First-principles data

Compound & Space group & Case & Functional & Remark & Result \\
\hline
Mo2 P3 V1 & R32 & - & LAK & doubtful: it includes the strain energy of another functional's geometry & alloy formation enthalpy from the P$\bar{6}$m2 parent compounds MoP and VP -3.501 meV per atom \\
Ba2 Co1 Cu2 O2 S2 & I4/mmm & - & PET-OMat-S (machine-learned potential) & doubtful: it relaxed to a cell whose proportions differ from the given one's by over 8% & V/N 17.7 A^3/atom \\
Ca4 O12 Pb1 Zr3 & Im$\bar{3}$m & - & MACE-MPA-0 (machine-learned potential) & - & bulk modulus K 151 GPa \\
Cs1 Pb2 Rb1 S1 Te2 & Cm & - & vdW-DF3-opt2 & - & formation enthalpy -0.72 eV/atom \\
Ge1 Mg3 N1 & Pm$\bar{3}$m & - & HSEsol & - & theoretical VBM–CBM gap 0.00 eV \\
Ba6 Ca3 Mg1 Sr2 & Imm2 & [100] axis strained uniaxially by +1.5% & HSE06 & - & strain energy per atom 0.499 meV per atom; uniaxial stress (+ tensile, − compressive) 0.190 GPa \\
HfIr2Ga & I4/mmm & - & r2SCAN & without LO-TO splitting & maximum zone-center phonon frequency (no LO-TO splitting) 197 cm^-1 \\
Hf1 O7 Si2 V1 & C2 & - & PBEsol & - & lowest optical phonon frequency at Γ (imaginary shown as negative) 125.9 cm^-1 \\
C1 La1 Ti1 & Pmmn & - & PBEsol & - & formation enthalpy -0.44 eV/atom \\
Ag2 Au1 Rb1 S2 & C2/m & - & HSE12 & - & theoretical VBM–CBM gap 3.03 eV \\
C1 Hf2 O1 & I4$_1$/amd & - & WC & - & V/N 12.0 A^3/atom \\
Bi1 K2 Pb1 Sb1 & Ima2 & - & r2SCAN & - & V/N 43.0 A^3/atom \\
ordered ZrTa$_{0.5}$Nb$_{0.5}$O$_4$F & P2 & +1.5% biaxial strain parallel to (001) & r2SCAN+D3(BJ)-ATM & - & strain energy per atom 5.904 meV per atom; average in-plane stress (tensile positive) 4.634 GPa \\
Ag5 Hf6 Zn1 & Cmm2 & - & r2SCAN+rVV10 & - & formation enthalpy -0.12 eV/atom \\
N3 Ta1 W2 & Cm & - & PET-MAD-S 1.6 (machine-learned potential) & - & V/N 10.4 A^3/atom \\
ordered Cd$_{0.8}$Mg$_{0.2}$S & I$\bar{4}$m2 & - & DD-RSH-CAM & - & theoretical VBM–CBM gap 3.03 eV \\
Hg1 I4 Pb2 & C2/m & - & HSE06 & - & formation enthalpy -0.68 eV/atom \\
ordered In$_{0.5}$Al$_{0.5}$P$_{0.5}$Sb$_{0.5}$ & Pmm2 & - & PET-OMAD-S (machine-learned potential) & - & lowest optical phonon frequency at Γ (imaginary shown as negative) 31.37 cm^-1 \\
AuAlS2 & R-3m & +1% biaxial strain in the (0001) plane & HSE06 & - & theoretical direct band gap 3.083 eV \\
InGaSe2I2 & Cm & +0.75% biaxial strain in the (010) plane & HSE06+D3(BJ) & without LO-TO splitting & maximum zone-center phonon frequency (no LO-TO splitting) 268 cm^-1 \\
Hg4 Mg3 Se2 Te5 & R3m & - & LDA & doubtful: it includes the strain energy of another functional's geometry & formation enthalpy -0.47 eV/atom \\
ordered In$_{0.2}$Ga$_{0.4}$Al$_{0.4}$As & Imm2 & - & LDA & - & V/N 23.2 A^3/atom \\
HfGeSi2O8 & Immm & - & PBEsol & - & V/N 9.4 A^3/atom \\
Bi1 Cs1 K1 Rb1 & F$\bar{4}$3m & - & PBEsol+D3 & - & average electron effective mass 0.08 m_e \\